DFT results

According to transition-state theory on r2SCAN+rVV10 (no better than guessing on published processes), the initial uptake of tricarbonyl(2,3-dimethylbutadiene)ruthenium after the inhibitor trimethoxy(propyl)silane (100 Pa; a full layer wherever it stays) on bare Ru(0001) versus methylated amorphous SiO2 (a model of SiOCH), with 2.8 Si-CH3 and 1.4 OH per nm² (precursor at 10 Pa) (remark: this method missed its lab check on sticking probabilities; first steps on ideal surfaces, not a film's selectivity; one patch of a glass that a learned potential made; the slab may have a lower form; this approach missed its lab check on selectivity; uptake on Ru(0001) may be too high; uptake on SiOCH may be too low) has a decadic logarithm of the uptake rate ratio r(Ru(0001))/r(SiOCH) at 150 °C of -4.7.